Relaxed structures from a DFT study of an N vacancy near the interface of pseudomorphic Al0.5Ga0.5N on GaN(0001)

They can include metastable forms and reference structures, such as a clean host or a free molecule. Learned potentials proposed many of the starting structures, and made any amorphous part.

A periodic cell (Al80Ga240N319, charge -1), relaxed in HSE06:
639
Lattice="12.7344 11.0283 0 -12.7344 11.0283 0 0 0 25.6158" pbc="T T T"
N -0.001 1.84 0.726
N -4.781 4.596 0.682
N -1.594 4.598 0.729
N 1.587 4.596 0.68
N 4.775 4.598 0.721
N -6.372 7.354 0.677
N -3.185 7.356 0.726
N -0.006 7.354 0.684
N 3.183 7.356 0.728
N 6.363 7.353 0.682
N -11.143 10.112 0.721
N -7.964 10.11 0.675
N -4.777 10.113 0.719
N -1.597 10.111 0.681
N 1.591 10.113 0.728
N 4.771 10.11 0.683
N 7.959 10.112 0.728
N 11.138 10.11 0.682
N -9.556 12.867 0.675
N -6.368 12.869 0.72
N -3.189 12.867 0.676
N -0.001 12.87 0.725
N 3.179 12.867 0.682
N 6.367 12.869 0.728
N 9.546 12.867 0.683
N -4.78 15.624 0.677
N -1.592 15.627 0.724
N 1.587 15.625 0.68
N 4.775 15.627 0.725
N -3.184 18.383 0.725
N -0.005 18.381 0.679
N 3.183 18.384 0.721
Ga -3.191 3.675 1.335
Ga 0.003 3.68 1.346
Ga 3.176 3.675 1.328
Ga -4.784 6.433 1.331
Ga -1.59 6.438 1.348
Ga 1.584 6.432 1.333
Ga 4.778 6.436 1.345
Ga -9.548 9.196 1.342
Ga -6.375 9.19 1.328
Ga -3.182 9.196 1.343
Ga -0.008 9.19 1.334
Ga 3.186 9.195 1.349
Ga 6.36 9.189 1.335
Ga 9.554 9.194 1.348
Ga -7.967 11.947 1.327
Ga -1.6 11.947 1.33
Ga 4.768 11.946 1.335
Ga 11.136 11.946 1.334
Ga -11.139 11.952 1.343
Ga -4.774 11.952 1.341
Ga 1.594 11.952 1.347
Ga 7.962 11.951 1.349
Ga -6.366 14.709 1.341
Ga -3.192 14.704 1.329
Ga 0.002 14.71 1.345
Ga 3.176 14.704 1.333
Ga 6.369 14.709 1.347
Ga -4.783 17.46 1.332
Ga -1.589 17.466 1.346
Ga 1.585 17.461 1.331
Ga 4.777 17.467 1.343
Ga -0.006 20.218 1.331
N -3.186 3.674 3.297
N 0.002 3.677 3.303
N 3.181 3.675 3.292
N -4.778 6.432 3.293
N -1.59 6.434 3.304
N 1.59 6.432 3.296
N 4.777 6.435 3.302
N -9.55 9.192 3.299
N -6.37 9.189 3.29
N -3.182 9.191 3.299
N -0.002 9.189 3.296
N 3.185 9.191 3.305
N 6.365 9.189 3.297
N 9.552 9.192 3.305
N -11.141 11.949 3.3
N -7.961 11.947 3.29
N -4.774 11.949 3.298
N -1.594 11.947 3.292
N 1.593 11.949 3.304
N 4.773 11.946 3.297
N 7.961 11.948 3.306
N 11.141 11.946 3.296
N -6.366 14.706 3.299
N -3.186 14.705 3.292
N 0.001 14.706 3.302
N 3.181 14.704 3.295
N 6.368 14.705 3.304
N -4.778 17.461 3.294
N -1.59 17.464 3.303
N 1.589 17.461 3.293
N 4.776 17.463 3.3
N -0.003 20.218 3.293
Ga 0 1.838 3.931
Ga -4.774 4.595 3.934
Ga -1.592 4.593 3.932
Ga 1.593 4.595 3.934
Ga 4.774 4.594 3.928
Ga -6.367 7.352 3.93
Ga -3.185 7.351 3.929
Ga 0.002 7.352 3.935
Ga 3.183 7.351 3.932
Ga 6.367 7.352 3.935
Ga -11.144 10.11 3.928
Ga -7.959 10.11 3.929
Ga -4.776 10.109 3.925
Ga -1.591 10.11 3.932
Ga 1.591 10.109 3.932
Ga 4.776 10.109 3.936
Ga 7.958 10.108 3.933
Ga 11.144 10.11 3.936
Ga -9.55 12.867 3.931
Ga -6.369 12.866 3.926
Ga -3.183 12.868 3.93
Ga -0.001 12.867 3.93
Ga 3.184 12.867 3.935
Ga 6.366 12.866 3.933
Ga 9.552 12.866 3.937
Ga -4.775 15.624 3.931
Ga -1.593 15.624 3.93
Ga 1.592 15.625 3.933
Ga 4.774 15.623 3.93
Ga -3.185 18.38 3.932
Ga 0.001 18.382 3.934
Ga 3.182 18.38 3.928
N 0.002 1.836 5.891
N -4.773 4.592 5.892
N -1.589 4.591 5.893
N 1.594 4.592 5.893
N 4.775 4.594 5.887
N -6.365 7.348 5.887
N -3.181 7.349 5.888
N 0.003 7.349 5.893
N 3.185 7.349 5.892
N 6.368 7.35 5.893
N -11.142 10.109 5.887
N -7.957 10.107 5.887
N -4.772 10.107 5.883
N -1.589 10.108 5.889
N 1.594 10.107 5.891
N 4.777 10.107 5.894
N 7.96 10.107 5.893
N 11.145 10.109 5.895
N -9.549 12.865 5.889
N -6.365 12.866 5.885
N -3.179 12.867 5.887
N 0.002 12.866 5.889
N 3.186 12.865 5.893
N 6.369 12.864 5.892
N 9.554 12.863 5.895
N -4.773 15.624 5.889
N -1.591 15.624 5.889
N 1.593 15.623 5.892
N 4.776 15.621 5.889
N -3.183 18.38 5.892
N 0.002 18.381 5.893
N 3.184 18.378 5.887
Ga -3.18 3.674 6.527
Ga 0.004 3.673 6.532
Ga 3.186 3.674 6.526
Ga -4.772 6.431 6.523
Ga -1.59 6.43 6.526
Ga 1.595 6.429 6.53
Ga 4.776 6.429 6.529
Ga -9.552 9.188 6.521
Ga -6.363 9.187 6.517
Ga -3.181 9.187 6.521
Ga 0.003 9.188 6.526
Ga 3.185 9.187 6.528
Ga 6.369 9.187 6.529
Ga 9.553 9.189 6.529
Ga -11.14 11.946 6.526
Ga -7.956 11.946 6.521
Ga -4.772 11.945 6.517
Ga -1.589 11.946 6.523
Ga 1.593 11.945 6.526
Ga 4.777 11.945 6.528
Ga 7.961 11.945 6.529
Ga 11.147 11.946 6.531
Ga -6.367 14.705 6.522
Ga -3.182 14.704 6.524
Ga 0.001 14.704 6.525
Ga 3.185 14.704 6.526
Ga 6.368 14.702 6.526
Ga -4.774 17.461 6.528
Ga -1.591 17.461 6.527
Ga 1.593 17.461 6.526
Ga 4.776 17.46 6.523
Ga 0.003 20.219 6.529
N -3.179 3.671 8.484
N 0.007 3.67 8.493
N 3.188 3.671 8.481
N -4.77 6.427 8.479
N -1.587 6.427 8.484
N 1.597 6.425 8.488
N 4.777 6.426 8.488
N -9.553 9.186 8.479
N -6.358 9.182 8.47
N -3.177 9.184 8.479
N 0.005 9.185 8.482
N 3.187 9.185 8.487
N 6.37 9.185 8.486
N 9.554 9.189 8.489
N -11.137 11.944 8.484
N -7.952 11.943 8.476
N -4.766 11.943 8.472
N -1.586 11.944 8.479
N 1.595 11.944 8.485
N 4.778 11.944 8.485
N 7.963 11.943 8.488
N 11.151 11.945 8.489
N -6.365 14.706 8.478
N -3.18 14.704 8.48
N 0.002 14.703 8.485
N 3.186 14.702 8.483
N 6.37 14.701 8.485
N -4.773 17.46 8.485
N -1.589 17.461 8.487
N 1.593 17.46 8.483
N 4.777 17.458 8.481
N 0.006 20.219 8.487
Ga 0.01 1.831 9.134
Ga -4.77 4.591 9.117
Ga -1.587 4.589 9.123
Ga 1.603 4.587 9.131
Ga 4.774 4.587 9.129
Ga -6.361 7.347 9.112
Ga -3.18 7.346 9.118
Ga 0.006 7.347 9.119
Ga 3.187 7.346 9.126
Ga 6.368 7.347 9.124
Ga -11.138 10.111 9.129
Ga -7.952 10.098 9.1
Ga -4.77 10.104 9.111
Ga -1.586 10.106 9.115
Ga 1.594 10.104 9.121
Ga 4.779 10.105 9.121
Ga 7.96 10.104 9.124
Ga 11.149 10.107 9.124
Ga -9.543 12.863 9.118
Ga -6.356 12.866 9.104
Ga -3.177 12.865 9.113
Ga 0.003 12.864 9.119
Ga 3.188 12.864 9.118
Ga 6.369 12.862 9.122
Ga 9.557 12.863 9.122
Ga -4.773 15.622 9.119
Ga -1.591 15.622 9.122
Ga 1.595 15.623 9.118
Ga 4.777 15.62 9.12
Ga -3.183 18.378 9.124
Ga 0.004 18.382 9.122
Ga 3.185 18.378 9.119
N -7.946 10.085 11.044
N 0.017 1.827 11.097
N -4.768 4.587 11.072
N -1.588 4.586 11.081
N 1.61 4.582 11.089
N 4.769 4.58 11.088
N -6.357 7.34 11.065
N -3.179 7.344 11.076
N 0.008 7.346 11.073
N 3.187 7.344 11.082
N 6.367 7.344 11.08
N -11.137 10.116 11.091
N -4.767 10.102 11.066
N -1.582 10.107 11.07
N 1.594 10.104 11.079
N 4.78 10.105 11.077
N 7.958 10.101 11.083
N 11.151 10.106 11.08
N -9.531 12.856 11.069
N -6.344 12.868 11.051
N -3.169 12.867 11.066
N 0.004 12.864 11.078
N 3.189 12.865 11.074
N 6.368 12.86 11.081
N 9.56 12.86 11.077
N -4.771 15.623 11.073
N -1.591 15.623 11.081
N 1.596 15.624 11.074
N 4.776 15.618 11.079
N -3.185 18.377 11.083
N 0.006 18.385 11.079
N 3.184 18.374 11.077
Ga -3.18 3.668 11.722
Ga 0.01 3.672 11.718
Ga -4.771 6.424 11.716
Ga -1.584 6.427 11.71
Ga 1.596 6.423 11.724
Ga 4.776 6.417 11.723
Ga -9.541 9.189 11.706
Ga -6.357 9.178 11.706
Ga -3.175 9.185 11.703
Ga 0.003 9.183 11.718
Ga 3.188 9.183 11.711
Ga 6.365 9.18 11.724
Ga 9.557 9.189 11.713
Ga -7.927 11.925 11.672
Ga -4.761 11.943 11.697
Ga -1.587 11.943 11.716
Ga 1.597 11.944 11.708
Ga 4.776 11.941 11.72
Ga 7.965 11.943 11.71
Ga 11.151 11.942 11.726
Ga -11.11 11.954 11.745
Ga -6.364 14.699 11.711
Ga -3.184 14.701 11.719
Ga 0.004 14.704 11.708
Ga 3.183 14.701 11.719
Ga 6.372 14.701 11.708
Ga -4.777 17.455 11.724
Ga -1.586 17.464 11.712
Ga 1.593 17.46 11.721
Ga 4.782 17.46 11.706
Ga 0.009 20.222 11.731
Ga 3.191 3.645 11.758
N -7.905 11.876 13.596
N -4.714 11.954 13.644
N 3.159 3.6 13.739
N -3.212 3.651 13.686
N 0.03 3.69 13.664
N -4.796 6.402 13.68
N -1.556 6.445 13.662
N 1.565 6.41 13.681
N 4.798 6.427 13.676
N -6.369 9.146 13.664
N -9.514 9.205 13.655
N -3.14 9.2 13.655
N -0.025 9.171 13.682
N 3.215 9.202 13.664
N 6.334 9.162 13.691
N 9.584 9.207 13.666
N -1.611 11.929 13.681
N 4.745 11.925 13.686
N 11.121 11.928 13.688
N -11.063 11.983 13.719
N 1.626 11.963 13.661
N 7.989 11.958 13.663
N -6.338 14.716 13.659
N -3.212 14.688 13.685
N 0.031 14.724 13.662
N 3.152 14.686 13.685
N 6.397 14.717 13.661
N -4.807 17.441 13.689
N 1.562 17.446 13.686
N -1.557 17.485 13.666
N 4.809 17.475 13.66
N -0.015 20.213 13.698
Ga 0.015 1.844 14.296
Al -4.774 4.586 14.269
Ga -1.587 4.592 14.29
Al 1.589 4.585 14.294
Ga 4.762 4.562 14.33
Al -6.357 7.338 14.266
Ga -3.176 7.348 14.28
Al 0.002 7.348 14.273
Ga 3.183 7.343 14.29
Al 6.354 7.334 14.276
Ga -11.116 10.129 14.311
Al -7.93 10.077 14.253
Ga -4.762 10.103 14.273
Al -1.587 10.108 14.265
Ga 1.597 10.108 14.283
Al 4.773 10.102 14.27
Ga 7.959 10.103 14.285
Al 11.146 10.11 14.275
Ga -6.334 12.854 14.27
Al -3.174 12.863 14.265
Ga 0.007 12.869 14.281
Al 3.183 12.865 14.268
Ga 6.37 12.863 14.282
Al 9.551 12.86 14.271
Al -4.786 15.616 14.272
Ga -1.59 15.628 14.282
Al 1.59 15.626 14.268
Ga 4.778 15.624 14.281
Ga -3.185 18.38 14.285
Al 0.004 18.391 14.274
Ga 3.189 18.385 14.283
Al -9.416 12.779 14.351
N -7.943 9.993 16.135
N -0.053 1.875 16.24
N -4.817 4.567 16.163
N -1.597 4.622 16.245
N 1.458 4.686 16.159
N -6.386 7.305 16.16
N 6.308 7.31 16.171
N -3.161 7.371 16.238
N -0.058 7.371 16.166
N 3.203 7.377 16.245
N -4.732 10.119 16.229
N -1.626 10.104 16.161
N 1.62 10.133 16.241
N 4.739 10.091 16.166
N 7.975 10.117 16.243
N 11.101 10.09 16.169
N 9.489 12.843 16.165
N -6.288 12.877 16.215
N -3.204 12.851 16.16
N 0.031 12.89 16.239
N 3.148 12.851 16.164
N 6.384 12.882 16.24
N -4.83 15.602 16.166
N -1.569 15.649 16.24
N 1.553 15.611 16.164
N 4.796 15.641 16.238
N -3.166 18.395 16.242
N -0.03 18.387 16.169
N 3.201 18.404 16.238
N 4.72 4.542 16.273
N -11.091 10.219 16.263
Ga -8.056 11.951 16.577
Ga 2.919 3.503 16.848
Ga -3.206 3.666 16.809
Al -0.016 3.702 16.808
Ga -4.782 6.417 16.807
Al -1.594 6.446 16.804
Al 4.74 6.385 16.808
Ga 1.558 6.468 16.818
Al -9.533 9.22 16.793
Ga -6.354 9.164 16.802
Al -3.175 9.195 16.799
Ga -0.018 9.204 16.809
Al 3.186 9.194 16.806
Ga 6.344 9.166 16.808
Al 9.55 9.19 16.806
Al -4.765 11.945 16.795
Ga 4.759 11.941 16.808
Al 7.947 11.944 16.805
Ga 11.101 11.941 16.811
Ga -1.601 11.951 16.806
Al 1.595 11.956 16.804
Al -11.144 12.131 16.839
Al -6.407 14.683 16.797
Ga -3.21 14.702 16.802
Al -0.001 14.714 16.802
Ga 3.168 14.704 16.806
Al 6.364 14.708 16.802
Ga -4.801 17.447 16.808
Al -1.588 17.477 16.802
Ga 1.579 17.466 16.807
Al 4.778 17.472 16.797
Ga 0.009 20.256 16.81
N 0.018 3.711 18.71
N -1.566 6.462 18.702
N 4.799 6.461 18.702
N -9.525 9.214 18.69
N -3.151 9.215 18.696
N 3.211 9.218 18.702
N 9.578 9.212 18.701
N -8.032 11.948 18.67
N -11.13 11.973 18.73
N -4.747 11.968 18.692
N 1.62 11.974 18.699
N 7.981 11.967 18.701
N -6.346 14.728 18.694
N 0.028 14.73 18.697
N 6.392 14.727 18.698
N -1.563 17.487 18.697
N 4.804 17.486 18.694
N -3.228 3.659 18.772
N 3.13 3.702 18.842
N -4.812 6.416 18.769
N 1.544 6.441 18.782
N -6.399 9.175 18.763
N -0.039 9.187 18.771
N 6.328 9.173 18.768
N -1.629 11.937 18.767
N 4.736 11.932 18.769
N 11.095 11.933 18.774
N -3.223 14.691 18.763
N 3.145 14.691 18.767
N -4.815 17.445 18.768
N 1.555 17.448 18.767
N -0.037 20.208 18.768
Ga -0.009 1.858 19.343
Al -4.79 4.595 19.336
Ga -1.597 4.609 19.338
Ga 4.766 4.605 19.328
Al 6.35 7.348 19.332
Al -6.379 7.357 19.331
Ga -3.183 7.364 19.335
Al -0.018 7.364 19.341
Ga 3.184 7.361 19.339
Ga -11.138 10.124 19.328
Al -7.974 10.137 19.285
Ga -4.773 10.12 19.328
Al -1.605 10.116 19.335
Ga 1.595 10.12 19.337
Al 4.763 10.108 19.336
Ga 7.959 10.114 19.335
Al 11.131 10.111 19.335
Al -9.566 12.889 19.314
Ga -6.398 12.863 19.282
Al -3.202 12.868 19.329
Ga 0.001 12.877 19.334
Al 3.172 12.868 19.335
Ga 6.367 12.874 19.337
Al 9.533 12.865 19.338
Al -4.796 15.617 19.327
Ga -1.593 15.633 19.33
Al 1.58 15.627 19.333
Ga 4.777 15.635 19.332
Ga -3.184 18.386 19.333
Al -0.011 18.385 19.33
Ga 3.188 18.397 19.327
Al 1.569 4.617 19.356
N -4.82 4.579 21.23
N 1.535 4.591 21.25
N -6.409 7.336 21.225
N -0.047 7.344 21.236
N 6.327 7.337 21.228
N -8 10.101 21.197
N -1.634 10.097 21.23
N 4.735 10.094 21.23
N 11.101 10.092 21.23
N -9.59 12.85 21.223
N -3.225 12.852 21.224
N 3.143 12.851 21.229
N 9.506 12.85 21.233
N -4.816 15.606 21.224
N 1.552 15.608 21.227
N -0.041 18.365 21.225
N 0.018 1.864 21.306
N -1.575 4.62 21.303
N 4.805 4.622 21.305
N -3.162 7.376 21.299
N 3.208 7.377 21.304
N -11.118 10.129 21.297
N -4.75 10.131 21.293
N 1.617 10.133 21.301
N 7.983 10.13 21.299
N -6.349 12.884 21.268
N 0.025 12.889 21.298
N 6.39 12.888 21.299
N -1.567 15.645 21.294
N 4.799 15.645 21.296
N -3.159 18.401 21.297
N 3.21 18.404 21.292
Ga 3.167 3.678 21.846
Al -9.547 9.203 21.85
Ga -6.389 9.195 21.846
Ga -7.976 11.948 21.848
Al -4.784 11.957 21.848
Ga -3.203 3.675 21.866
Al -0.008 3.687 21.873
Ga -4.793 6.434 21.862
Al -1.596 6.443 21.869
Ga 1.572 6.439 21.871
Al 4.775 6.439 21.866
Al -3.187 9.2 21.863
Ga -0.018 9.194 21.866
Al 3.183 9.198 21.868
Ga 6.352 9.187 21.864
Al 9.55 9.196 21.865
Ga -1.61 11.949 21.861
Ga 4.759 11.945 21.865
Ga 11.125 11.945 21.865
Al -11.141 11.957 21.855
Al 1.591 11.956 21.866
Al 7.957 11.953 21.867
Al -6.371 14.706 21.851
Ga -3.201 14.704 21.858
Al -0.001 14.713 21.863
Ga 3.168 14.704 21.862
Al 6.365 14.712 21.866
Ga -4.793 17.457 21.859
Al -1.592 17.469 21.862
Ga 1.578 17.463 21.858
Al 4.774 17.47 21.861
Ga -0.013 20.218 21.861
N -3.224 3.659 23.827
N 0.026 3.7 23.769
N 3.144 3.661 23.818
N -4.814 6.417 23.823
N 1.552 6.422 23.831
N -1.562 6.458 23.765
N 4.806 6.459 23.764
N -9.517 9.216 23.752
N -6.407 9.175 23.813
N -3.153 9.215 23.761
N -0.039 9.177 23.827
N 3.215 9.216 23.764
N 6.329 9.174 23.825
N 9.581 9.213 23.762
N -7.997 11.931 23.815
N -1.63 11.933 23.822
N 4.737 11.931 23.825
N 11.102 11.93 23.826
N -11.113 11.972 23.757
N -4.746 11.973 23.75
N 1.623 11.972 23.763
N 7.989 11.97 23.764
N -6.335 14.725 23.753
N -3.221 14.689 23.82
N 0.031 14.729 23.76
N 3.145 14.688 23.823
N 6.397 14.728 23.762
N -4.814 17.445 23.822
N 1.554 17.446 23.82
N -1.561 17.485 23.759
N 4.806 17.485 23.758
N -0.038 20.202 23.823
Ga 0.001 1.843 24.387
Al -4.784 4.597 24.398
Ga -1.593 4.602 24.392
Al 1.585 4.597 24.393
Ga 4.776 4.599 24.378
Al -6.376 7.356 24.391
Ga -3.184 7.36 24.388
Al -0.009 7.355 24.4
Ga 3.185 7.359 24.39
Al 6.36 7.353 24.397
Ga -11.139 10.117 24.38
Al -7.966 10.113 24.389
Ga -4.777 10.118 24.379
Al -1.601 10.112 24.396
Ga 1.593 10.117 24.39
Al 4.768 10.11 24.399
Ga 7.96 10.115 24.389
Al 11.135 10.11 24.396
Al -9.558 12.869 24.387
Ga -6.368 12.872 24.38
Al -3.194 12.868 24.391
Ga 0 12.874 24.387
Al 3.176 12.868 24.398
Ga 6.368 12.873 24.39
Al 9.542 12.867 24.399
Al -4.785 15.623 24.391
Ga -1.591 15.63 24.386
Al 1.584 15.626 24.395
Ga 4.776 15.631 24.387
Ga -3.183 18.385 24.386
Al -0.007 18.382 24.394
Ga 3.185 18.39 24.382
